{"formula": "triclinic In10Sb3PAs6", "sg": "P1", "xc": "GGA-PBEsol", "mean distance from Sb to its 4 nearest neighbours [Å]": 2.799}
{"formula": "orthorhombic ordered SnS1.5Te0.5 (110) surface", "sg": "Imm2", "case": "slab thickness = 10.9 Å", "xc": "PET-MAD-S 1.6 (machine-learned potential)", "surface energy [J/m2]": 0.29}
{"formula": "Al3GaPN3", "sg": "P63mc", "xc": "GGA-PBE", "energy of formation [eV/atom]": -0.86}
{"formula": "alpha-Zr", "xc": "GGA-PBE", "density of states within about 0.4 eV of the Fermi level [states/eV per atom]": 1.123, "Drude plasma energy (mean over directions) [eV]": 3.954, "Drude plasma energy (in the basal plane) [eV]": 3.810, "Drude plasma energy (along c) [eV]": 4.227, "resistivity times mean free path, ρλ (mean over directions) [10⁻¹⁶ Ω m²]": 13.68, "resistivity times mean free path, ρλ (in the basal plane) [10⁻¹⁶ Ω m²]": 16.00}
{"formula": "tetragonal MnLi2F6", "sg": "P42/mnm", "case": "neutral fluorine vacancy defect (site 2 of 2), 36 atoms per supercell, pure elements as reference", "xc": "GGA-PBEsol", "defect formation energy [eV]": 3.04}
{"formula": "cubic CdAg (110) surface", "sg": "Pm-3m", "case": "slab thickness = 9.4 Å", "xc": "GGA-PBEsol", "remark": "doubtful", "density of states within about 0.2 eV of the Fermi level [states/eV per atom]": 0.318}
{"formula": "Hf2GeSi3N8", "sg": "Cm", "xc": "PET-OMat-S (machine-learned potential)", "energy of formation [eV/atom]": -0.83}
{"formula": "BiSbSe3", "case": "2D sheet", "xc": "GGA-PBE", "calculated widest gap near the Fermi level [eV]": 0.638, "calculated gap between filled and empty levels [eV]": 0.638}